Computed values

1. Co2Fe7 [P-3m1]: r2SCAN meta-GGA largest atomic magnetic moment 2.89 μ_B, saturation magnetisation μ_0M_s 2.49 T, modulus of the electron spin polarization P(E_F) 23 %, E(lowest non-FM order) − E(FM) 150 meV per magnetic atom
2. LaBa3O4 [C2/m]: r2SCAN+rVV10 density 6.49 g/cc, decomposition energy (negative if stable) 10 meV per atom, atomisation energy per atom 5.72 eV per atom, DOS(E_F) 0.22 per eV per atom
3. Ni3Ca2O8 [C2/m]: r2SCAN's bands fitted to HSE06's (with spin-orbit coupling) band gap used in the calculation (HSE06 with spin-orbit coupling) 2.47 eV
4. Sn2Sb2Te4S [P-3m1]: BSE on r2SCAN X-ray linear dichroism (XLD) at the sulfur K edge 0.13 Mb, BSE depth of the lowest-energy S K-edge XAS peak below the CBM -1.1 eV
5. NiAg2F6 [P4_2/mnm]: HSE06 hybrid DFT calculated bandgap energy 0.29 eV
6. NiInSb [F-43m]: r2SCAN+rVV10 shear modulus G 39 GPa, Young's modulus 103 GPa
7. Al10Si2O19 [Pm]: DD-RSH-CAM calculated bandgap energy 8.39 eV
8. Al6Fe5Mn [P4/mmm], (110)-oriented surface: r2SCAN meta-GGA surface energy σ 1.85 J m-2
9. Pd9Mn7 [I4/mmm]: r2SCAN meta-GGA magnetization M 0.28 μ_B/atom
10. Ga2Cu2Te3Se [C2]: a fit to the RPA's screening (on r2SCAN's bands) screening parameter μ 1.19 Å⁻¹
11. thorium orthosilicate (ThSiO4) [P2_1/c]: a fit to the RPA's screening (on r2SCAN's bands) screening parameter μ 1.44 Å⁻¹
12. CsCl-type GdAl [Pm-3m]: r2SCAN meta-GGA density 6.37 g/cc, decomposition energy (negative if stable) 71 meV per atom, atomisation energy per atom 4.21 eV per atom, DOS(E_F) 0.20 per eV per atom [measured: density 5.937 g/cm³ (cubic, X-ray density)]